Q: What does r2SCAN give for Y2Hf2Sn2N (space group I4/mmm)?
A: The K0 is 104 GPa.